bare Ru(0001) against SiOCH (modelled by methylated amorphous SiO2 with 2.8 Si-CH3 and 1.4 OH per nm²), initial uptake of (1,3-cyclohexadiene)(p-cymene)ruthenium with no inhibitor, 10 Pa precursor partial pressure by transition-state theory on r²SCAN+rVV10 (no better than guessing on published processes) (remark: this method missed its lab check on sticking probabilities; first steps on ideal surfaces, not a film's selectivity; one patch of a glass that a learned potential made; the limits are for a further step that takes 1 s or no time; the slab may have a lower form; this approach missed its lab check on selectivity; uptake on Ru(0001) may be too high; uptake on SiOCH may be too low) → lower limit of log10 of the uptake-rate ratio Ru(0001)/SiOCH at 150 °C 8.4, lower limit of log10 of the uptake-rate ratio Ru(0001)/SiOCH at 250 °C 8.2, lower limit of log10 of the uptake-rate ratio Ru(0001)/SiOCH at 350 °C 8.0, upper bound of log_10(r_Ru(0001)/r_SiOCH), r = uptake rate, at 150 °C 13.7, upper bound of log_10(r_Ru(0001)/r_SiOCH), r = uptake rate, at 250 °C 15.0, upper bound of log_10(r_Ru(0001)/r_SiOCH), r = uptake rate, at 350 °C 15.8